Computed values

CaY2Cu2Al7 (R-3m, No. 166), Cd-for-Al substitution (Cd_Al) (6-fold site), 1 in 28 by TM -> density of states within about 0.4 eV of the Fermi level 0.405 states/eV per atom
Ga6Al2N5As3 (P1, No. 1), neutral N monovacancy (V_N) (site 1 of 5), 32-atom cell by HSE06 -> density of states within about 0.4 eV of the Fermi level 0.080 states/eV per atom
Mg2C3 (C2/m) by r2SCAN -> calculated widest gap near the Fermi level 1.871 eV, calculated gap between filled and empty levels 1.871 eV
Tl3TiOF5 (P1, No. 1), neutral Tl monovacancy (V_Tl) (site 3 of 3), 30-atom cell, from the pure elements by HSE06 -> defect formation energy 2.53 eV
A15 Nb3Sn (Pm-3n) by LDA -> density of states within about 0.4 eV of the Fermi level 1.204 states/eV per atom
Pb2SnS3(100) (Immm, No. 71), 8.3 Å film by TASK -> ionization energy 4.50 eV
Ir5ZnAl4 (P4/mmm, No. 123) by PET-OMat-S (machine-learned potential) -> bulk modulus 222 GPa
K2SrZn2Se3S (Cm) by r2SCAN -> calculated band gap 2.11 eV
La3AgAl3Ge2 (P31m, No. 157), neutral Al interstitial (Al_i), 27-atom cell, from the pure elements by HSE06 (remark: doubtful: it includes the strain energy of another functional's geometry) -> defect formation energy 2.67 eV
Au6ZnGa (C2/m), neutral Au vacancy (next to 8 Au, 2 Ga and 2 Zn), 32-atom cell, from the pure elements by PBEsol -> defect formation energy 0.47 eV
Y3Ag2Al7 (R-3m) by HSE06 -> elastic constant C33 179.5 GPa, elastic constant C44 59.24 GPa, Poisson's ratio (Hill average) 0.217
Zn3Al2Sn3N8 (Pm, No. 6), Pb-for-Sn substitution (Pb_Sn) (site 1 of 3), 1 in 6 by PET-OMAD-S (machine-learned potential) -> substitution energy 1.93 eV